Computed values

Task: estimate the DFT-r2SCAN result for Ca2Au4Zn3Sn [P-4m2].
Answer: ε2 at 3 eV excluding the intraband (Drude) term 4.7 and ε2 at 5 eV excluding the intraband (Drude) term 5.4

Q: What does r2SCAN+U+rVV10 give for orthorhombic TlFeBr4 [Pnna, No. 52]?
A: The energy separation to the next valence band of the same spin is 0.00 eV.

Task: estimate the DFT-r2SCAN result for the Mössbauer signal from 119Sn nuclei in tetragonal Ba2Pd3Sn4Ge [P-4m2, No. 115].
Answer: ⟨δ⟩ relative to CaSnO3 or SnO2 2.03 mm/s

Task: estimate the DFT-r2SCAN result for hexagonal CoAuSe2 [P6_3/mmc, No. 194].
Answer: electronic DOS at the Fermi energy 0.060 per eV per atom

Task: estimate the DFT-r2SCAN result for trigonal KTa(PO4)2 [P-3, No. 147].
Answer: K 3p electron count per atom (filled states) 6.0, K 3p-band center vs. VBM (occupied states) -10.71 eV, Ta 5d electron count per atom (filled states) 2.3, Ta 5d-band center vs. VBM (occupied states) -4.85 eV, P 3p electron count per atom (filled states) 1.1 and P 3p-band center vs. VBM (occupied states) -4.96 eV

Q: What does DFT-r2SCAN give for monoclinic Ca2Zn [C2/m, No. 12]?
A: The nearest-neighbour Zn–Zn distance is 2.63 Å and the Ca–Zn nearest-neighbor distance is 3.11 Å.

Task: estimate the r2SCAN+U shifted to the HSE06 gap result for Ba2CaCo2O6 [R-3m].
Answer: direct absorption edge (α = 1 μm⁻¹) 3.63 eV, calculated absorption onset relative to the band gap 0.09 eV, direct absorption edge (α = 10 μm⁻¹) 4.04 eV, absorption coefficient at 589 nm from direct transitions 0.00 per μm and theoretical maximum power conversion efficiency of a 0.5 μm thick solar cell from direct absorption 0.7 %

Q: What does DFT-r2SCAN give for BaIn6Ge2 [P4/mmm]?
A: The ε2 at 0.5 eV excluding the intraband (Drude) term is 96, the ε2 at 0.75 eV excluding the intraband (Drude) term is 73, the ε2 at 1 eV excluding the intraband (Drude) term is 77, the ε2 at 1.25 eV excluding the intraband (Drude) term is 56, the ε2 at 1.5 eV excluding the intraband (Drude) term is 41 and the ε2 at 2 eV excluding the intraband (Drude) term is 24.

Q: What does DFT-r2SCAN give for K3LiCr2O8 [P-3m1]?
A: The mh* (ab plane) is 3.8 m_e and the hole eff. mass (c direction) is 6.5 m_e.

Task: estimate the DFT-r2SCAN result for tetragonal La2IrGa10 [I4/mmm, No. 139].
Answer: color coordinate L* 82, redness (a*) -1, CIELAB yellow-blue coordinate b* 1 and CIELAB chroma 2

Task: estimate the DFT-r2SCAN result for benavidesite (Pb4MnSb6S14).
Answer: me* 0.61 m_e

Task: estimate the DFT-r2SCAN result for tetragonal LaAg5Cl8 [I-4, No. 82].
Answer: calculated Eg (direct) 2.68 eV

Q: What does DFT-r2SCAN give for rhombohedral Pd4ZnAl3 [R-3m, No. 166]?
A: The bulk modulus K is 167 GPa.

Task: estimate the DFT-r2SCAN result for triclinic Y3NbO7 [P-1, No. 2].
Answer: bulk modulus of elasticity 160 GPa

Task: estimate the DFT-r2SCAN result for Pt5Au3 [Pmmm].
Answer: ε2 at 0.5 eV excluding the intraband (Drude) term 107, ε2 at 0.75 eV excluding the intraband (Drude) term 58, ε2 at 1 eV excluding the intraband (Drude) term 43, ε2 at 1.25 eV excluding the intraband (Drude) term 33, ε2 at 1.5 eV excluding the intraband (Drude) term 26 and ε2 at 2 eV excluding the intraband (Drude) term 17

Q: What does DFT-r2SCAN give for orthorhombic HfZrB4 [Immm, No. 71]?
A: The E_f is -1.06 eV per atom.

Task: estimate the DFT-HSE06 result for tetragonal RbLiPa2S5 [I4/mcm, No. 140].
Answer: size of the largest magnetic moment inside any protactinium atomic sphere 0.86 Bohr magnetons

Task: estimate the DFT-r2SCAN result for the 193Ir Mössbauer spectrum of La8Ir3PtAu4 [R-3m].
Answer: Ir isomer shift δ (vs. Ir metal) 3.62 mm/s

Q: What does r2SCAN+U give for monoclinic KCu3P3O8F6 [C2/c, No. 15]?
A: The depth of the opposite-spin VBM below the overall VBM is 0.09 eV and the opposite-spin CBM relative to the overall CBM is 2.67 eV.

Task: estimate the DFT-r2SCAN result for tetragonal Ti4Fe [I4/m, No. 87].
Answer: modulus of rigidity 47.9 GPa, Young's modulus of elasticity 126 GPa, Poisson's coefficient ν 0.32, density 5.29 g/cm^3, bulk modulus of elasticity 114 GPa and universal anisotropic index 0.90

Q: What does DFT-r2SCAN give for hexagonal VCrRh6 [P-6m2, No. 187] (remark: metallic, and in good metals electrons carry most of the heat)?
A: The Pugh's ductility index (B/G) is 2.01, the longitudinal wave speed cL is 6.19 km s⁻¹, the transverse acoustic velocity is 3.38 km s⁻¹, the average acoustic velocity is 3.77 km s⁻¹, the Debye temperature TD is 473 K and the minimum lattice contribution to the thermal conductivity is 1.3 W m-1 K-1.

Task: estimate the DFT-r2SCAN result for tetragonal Ca8La [I4/mmm, No. 139].
Answer: number of interstitial electrons per formula unit 0.36

Task: estimate the DFT-r2SCAN result for tetragonal Fe2MnGe [P4/mmm, No. 123].
Answer: elastic modulus c11 228 GPa, elastic modulus c12 155 GPa, elastic modulus c13 126 GPa, elastic modulus c33 231 GPa, elastic modulus c44 102 GPa and elastic modulus c66 143 GPa

Task: estimate the DFT-r2SCAN result for tetragonal Zr2Co2Ag [P4/mbm, No. 127].
Answer: nearest-neighbour Co–Co distance 2.40 Å, Zr–Co nearest-neighbor distance 2.64 Å and Co–Ag nearest-neighbor distance 2.84 Å